Task: estimate the r2SCAN+rVV10 result for a (111) slab of monoclinic ScBiS2 (C2/c).
Answer: surface energy γ 0.56 J/m²

Q: What does r²SCAN give for hexagonal NbSnS2 (P63/mmc)?
A: The calculated band gap is 0.00 eV.

Task: estimate the r²SCAN result for interstitial Si in YB4 (P4/mbm) (remark: with one B atom pushed out of its site).
Answer: volume occupied by a single inserted Si atom 15.4 Å³

Task: estimate the r²SCAN result for hexagonal Ni12Y2P7 (P-6).
Answer: modulus of rigidity 79 GPa and E 207 GPa